Computed values

According to PET-OMat-S (machine-learned potential), Ta$_3$Nb$_2$Ru$_5$ (P2/m) has a softest optical mode frequency at q = 0 (negative if unstable) of -82.85 1/cm. According to DFT (LDA), BC$_2$As (Pmm2) (under biaxial strain of -1% in the (100) plane) has a calculated band gap E$_g$ of 0.0 eV. According to DFT (r2SCAN), Cd$_2$SSe (P3m1) has a lattice parameter along the a axis of 4.253 Å, a lattice parameter c of 6.936 Å, a theoretical density of 5.134 g/cm3 and a mean nearest-neighbour distance of 2.577 Å. At the r2SCAN+rVV10 level, GeSe (P63mc) (remark: doubtful: it includes the strain energy of another functional's geometry) shows a formation energy from the elements of 0.0 eV per atom. In the lab, GeSe (Pnma) shows a formation enthalpy of -0.26066 eV/atom (298.15 K). At the DFT (LDA) level, a sheet of SnO$_2$ shows an average in-plane Young's modulus Y$_{2D}$ of 128.0 N/m. According to DFT (r2SCAN), Cr3Si-type Nb$_3$Al (under biaxial strain of +1% in the (110) plane) has a volume per atom of 17 Å3/atom. At the SevenNet-l3i5+D3(BJ) (machine-learned potential) level, TiPtS$_4$ (P2/m) shows an arithmetic mean of the Voigt and Reuss shear moduli of 27.80 GPa, a Hill-averaged Young's modulus of 72.49 GPa and a ν (Hill average) of 0.304. At the SevenNet-l3i5 (machine-learned potential) level, Ti$_2$PtNiSi$_2$ (P2$_1$/m) shows a formation energy from the elements of -1.0 eV per atom.